First-principles data

## gas-phase reaction Al(C2H5)3 → Al(C2H5) + CH3CH2CH2CH3
RPBE//PBE0-D3(BJ) results
remark: not checked against measurements
reaction enthalpy Δ$_r$H at T = 298 K: 101.0 kJ mol⁻¹

## V_O in amorphous Ga-Zn-O (Ga:Zn = 1:1 at. ratio), mean over sites
HSE06 results
remark: a learned potential made the glass; probably too shallow; leaves out levels buried in the valence band, so may be too shallow
occupied KS defect level relative to the CBM, charge state 0: -2.17 eV

## Mo(110) (clean) vs. a-SiO$_2$ (4.1 OH nm⁻²), initial uptake of MoO2Br2 after the inhibitor (dimethylamino)trimethylsilane (100 Pa; a layer with a one-molecule gap in each cell wherever it stays), precursor at 10 Pa
transition-state theory on rev-vdW-DF2//r²SCAN+rVV10 (no better than guessing on published processes) results
remark: this method missed its lab check on sticking probabilities; first steps on ideal surfaces, not a film's selectivity; one patch of a glass that a learned potential made; the slab has a lower form; this approach missed its lab check on selectivity; uptake on Mo(110) may be too high
lg of the substrate-to-substrate uptake rate ratio, Mo(110) divided by SiO$_2$, T = 250 °C: 8.0

## the reaction CCHCHC* → CHCHC* + C* on Si-terminated C54-TiSi2(111)
rev-vdW-DF2 results
remark: the surface itself rearranges; a much lower path may exist
C···C distance in the TS, breaking bond: 1.94 Å
magnitude of the TS imaginary frequency with the slab atoms held fixed: 263 cm-1
q$_{Bader}$(ads) at the TS: -4.19 e
ZPVE correction to the forward barrier height: -0.10 eV

## aqueous [GaCl$_3$(H$_2$O)] complex, tetrahedral, singlet
ωB97M-V/SMD//B3LYP-D4 with no outer waters results
orbital energy of the HOMO: -10.999 eV
LUMO energy (may be a diffuse state): 0.235 eV
continuum-model energy of solvation: -87.0 kJ mol⁻¹
electric dipole moment (μ): 8.43 D

## unsupported 4-cation-layer (111) slab cleaved from ferroelectric o-ZrO$_2$ (Pca21), polar axis c, bare
HSE06 on r²SCAN+rVV10 geometries results
remark: not checked against measurements
energy of the parent bulk crystal relative to the bulk monoclinic (P21/c) phase: 62.7 meV per cation
vacuum level step across the film (positive-polarization side minus negative-polarization side): -1.17 eV

## gas-phase dissociation i-C3F7OCH3 → CH3OCFCF3 + CF3, parent molecule: heptafluoroisopropyl methyl ether
PBE0-D3(BJ)//ωB97X-D3(BJ) results
remark: not checked against measurements
bond cleavage energy at 0 K: 3.48 eV

## the reaction CHCC* → CH* + C2* on W(110)
harmonic transition-state theory on rev-vdW-DF2 results
remark: this method missed its lab check on barriers
log₁₀ of the forward rate constant k$_f$ (s⁻¹) at 200 °C: 9.8
log₁₀ of the forward rate constant k$_f$ (s⁻¹) at 300 °C: 10.4
log₁₀ of the forward rate constant k$_f$ (s⁻¹) at 400 °C: 10.8
lg(k$_{rev}$/s⁻¹) at 300 °C, site-normalised, unit coverages: -0.8

## gas-phase reaction WF6(OMe2) → WF6 + Me2O
PBE0-D3(BJ) results
remark: a ligand is only loosely held
length of the W-O bond to the dissociating ligand before dissociation: 3.672 Å
total Wiberg-Mayer bond index to the leaving ligand: 0.00
atoms-in-molecules (AIM) charge on the leaving ligand in the reactant: 0.01 e
electronic dissociation energy to unrelaxed fragments: 14 kJ mol⁻¹

## elementary step Al(CH₃)₂* + RuF₅* → Al(CH₃)₂F* + RuF₄* on Al-terminated RuAl(100)
rev-vdW-DF2 results
remark: this method puts whole depositions too far uphill
reaction energy relative to isolated adsorbed species, without coadsorbate interactions: -2.63 eV

## TiN(111) surface with 1 ML of NH at the lattice positions of the next N layer, MoCl5 adsorbed, 0.93 nm² cell
transition-state theory on rev-vdW-DF2//r²SCAN+rVV10 results
remark: not checked against measurements; crowded by its periodic images; the adsorbed molecule is an ion
Arrhenius activation energy of molecular desorption at 250 °C: 1.77 eV
lg(k$_{des}$/s⁻¹), molecular desorption, T = 150 °C: -4.3
lg(k$_{des}$/s⁻¹), molecular desorption, T = 250 °C: -0.2
lg(k$_{des}$/s⁻¹), molecular desorption, T = 350 °C: 2.5
lg(k$_{des}$/s⁻¹), molecular desorption, T = 450 °C: 4.4

## Pca21-phase HfO$_2$ doped with 12.5% Y and 6.25% Si (cation-site basis) and containing 3.12% compensating O vacancies (O-site basis), stress-free, one quasi-random Hf26Y4Si2O62 cell, single domain, axis 1 the long one and 3 along the polarization as counted from fluorite
r²SCAN results
remark: not checked against measurements; the polar phase is strongly distorted
piezoelectric stress coefficient e$_{31}$: -2.96 C m⁻²
piezoelectric stress coefficient e$_{32}$: -2.56 C m⁻²
piezoelectric stress coefficient e$_{15}$: -0.05 C m⁻²
piezoelectric stress coefficient e$_{24}$: 0.73 C m⁻²

## adsorbed Ta monomer on clean α-Al$_2$O$_3$(0001), unreacted with the surface
rev-vdW-DF2 results
remark: the same calculation in r2SCAN+rVV10 missed its lab check
−E$_{ads}$, relative to the free atom (positive for stable adsorption): 3.75 eV

## amorphous InZnO_x (In/Zn = 1/3), nearest metal to an H on metal at an O vacancy holding one H (charge -1; with two electrons trapped on metals)
LAK ΔSCF on r²SCAN geometries results
remark: not checked against measurements; a learned potential made the glass; without the cell's charged background, about 0.2 eV higher per unit of positive charge; most sites may ionize in a larger cell; some sites include a lasting rearrangement of the glass; most sites are probably less stable than at charge +1
average Zn 2p chemical shift at 8 zinc sites from the mean zinc binding energy in the defect-free film: 0.07 eV
lowest Zn 2p binding energy shift among 8 Zn sites with respect to the Zn average in the defect-free film: -0.30 eV
highest Zn 2p core-level shift among 8 Zn sites, relative to the mean Zn 2p binding energy of the defect-free film: 0.58 eV

## bare, unpassivated (110) NiAl, C atom (in CH3; bonded to 3 H, and to Al and 2 Ni of the surface) of reacted InMe3 (split into C2H6In (on Al and Ni) and CH3 (on Al and Ni)), coverage 1.08 per nm²
PBEsol ΔSCF on r²SCAN+rVV10 geometries results
remark: not checked against measurements; other products may be lower
C 1s XPS chemical shift vs. gas-phase In(CH3)3 (C bonded to 3 H and In) after adding the surface's pre-adsorption work function: -0.50 eV

## Rb + Ba system (two neutral atoms in free space), lowest electronic state found, head-on collision, by centre-of-mass energy
scalar-relativistic CCSD(T) results
remark: not checked against measurements
minimum approach distance at an energy of 1 eV: 3.194 Å
minimum approach distance at an energy of 3 eV: 2.539 Å
minimum approach distance at an energy of 10 eV: 2.060 Å
minimum approach distance at an energy of 30 eV: 1.678 Å
minimum approach distance at an energy of 100 eV: 1.297 Å
minimum approach distance at an energy of 300 eV: 0.976 Å